DFT results

CrAs (chromium arsenide) in P63/mmc, (10-11) face, terminated by half a plane of Cr over As; r2SCAN; outer atoms move out from slab middle (Cr) -0.36 Å
TlAlI4 (thallium aluminum iodide) in P21/c, (001) face, terminated by I over I and TlAl; r2SCAN+rVV10; outer atoms move out from slab middle (I) -0.05 Å
CuWO3F2(010) surface in P21/m, terminated by half a plane of Cu over OF; r2SCAN; outer atoms move out from slab middle (Cu) -1.53 Å
Cu2MgGeTe4(101) surface in I-42m, terminated by half a plane of Mg over Te; r2SCAN+rVV10; outer atoms move out from slab middle (Mg) -2.33 Å
TaCo4Ga3 intermetallic in I4/mmm, (001) face, terminated by half a plane of Ga over 2 Co; r2SCAN; outer atoms move out from slab middle (Ga) -0.21 Å
L21 ScCu2Al(110) surface, terminated by ScCu2Al over ScCu2Al; r2SCAN; outer atoms move out from slab middle (Sc) 0.17 Å; outer atoms move out from slab middle (Cu) -0.11 Å; outer atoms move out from slab middle (Al) -0.12 Å
Sr(SCN)2(111) surface in C2/c, terminated by S over C; r2SCAN; outer atoms move out from slab middle (S) 0.13 Å
Ba2(O2)F2(001) surface in C2/m, terminated by F over Ba; r2SCAN; outer atoms move out from slab middle (F) -0.09 Å
cubic YOF in F-43m, (110) surface, ending in half a plane of YOF over YOF; r2SCAN; outer atoms move out from slab middle (Y) -0.23 Å; outer atoms move out from slab middle (O) -0.19 Å; outer atoms move out from slab middle (F) 0.12 Å
Nb5Ge in Cmmm, (110) surface, ending in half a plane of Ge over Nb; r2SCAN; outer atoms move out from slab middle (Ge) -0.29 Å
rock-salt MgSe in Fm-3m, (311) surface, ending in half a plane of Se over Mg; r2SCAN; outer atoms move out from slab middle (Se) 0.21 Å
Sr2MoO4 (strontium molybdenum oxide) in Pbca, (010) face, terminated by O over Sr; r2SCAN+U; outer atoms move out from slab middle (O) 0.00 Å
SrNiF6 (strontium nickel fluoride) in R-3m, (10-10) face, terminated by F (out of 3 F) over 2 F (out of 3 F) and SrNi; r2SCAN+U; outer atoms move out from slab middle (F) -0.02 Å
MnSiO3(010) surface in Pbcn, terminated by MnO2 over Mn; r2SCAN+U; outer atoms move out from slab middle (Mn) -0.09 Å; outer atoms move out from slab middle (O) 0.01 Å
monoclinic WO2(011) surface, terminated by O over O and W4O4; r2SCAN+U; outer atoms move out from slab middle (O) -0.16 Å
Ba2PtZn3 intermetallic in Fmmm, (111) face, terminated by 2 Zn over 2 Ba; r2SCAN; outer atoms move out from slab middle (Zn) -0.22 Å
Ba2BiInO6 in Fm-3m, (110) surface, ending in half a plane of O over Ba2BiInO2; r2SCAN; outer atoms move out from slab middle (O) -0.36 Å
L11 AgSbTe2(0001) surface, terminated by half a plane of Ag over Te; r2SCAN+rVV10; outer atoms move out from slab middle (Ag) -1.22 Å
HfGeS(101) surface in P4/nmm, terminated by S over Ge; r2SCAN; outer atoms move out from slab middle (S) -0.06 Å
stibnite Sb2S3(101) surface in Pnma, terminated by S over S; r2SCAN+rVV10; outer atoms move out from slab middle (S) -0.07 Å
FeCo3 intermetallic in P4/mmm, (102) face, terminated by FeCo3 over FeCo3; r2SCAN; outer atoms move out from slab middle (Co) -0.06 Å; outer atoms move out from slab middle (Fe) 0.03 Å
LaRhSn2 intermetallic in Cmcm, (150) face, terminated by 2 Rh over Sn; r2SCAN; outer atoms move out from slab middle (Rh) -0.72 Å
YMn6Ge6 in P6/mmm, (0001) surface, ending in half a plane of Ge over Ge; r2SCAN; outer atoms move out from slab middle (Ge) 0.06 Å
CuGaAl4Se8 (copper gallium aluminum selenide) in P-42m, (001) face, terminated by half a plane of Cu over 2 Se; r2SCAN; outer atoms move out from slab middle (Cu) -1.22 Å